DFT results

Formula, Symmetry, Case, Method, Electron affinity [eV]
Ba3Si2B6O16, P-1, "(010) face, outermost layer Ba, subsurface O, from the bulk band edges", r²SCAN, -1.06
MgCuAs (magnesium copper arsenide), P4/nmm, "(100) face, outermost layer a half layer of MgCuAs, subsurface MgCuAs, from the bulk band edges", r²SCAN, 3.80